{"formula": "free-standing TiO2 in the rutile structure (P42/mnm, (100) slab, thickness = 6 cation layers)", "case": "2×2 cell, with 1 × (O replaced by 2 F) on each face per 54 Å² cell", "xc": "PBEsol on r²SCAN+rVV10 geometries", "remark": "not checked against measurements; these methods wrongly put other TiO2 phases below rutile", "energy relative to the bulk rutile (P42/mnm) phase and free HF and H2O at 0 K [meV per cation]": 111.8}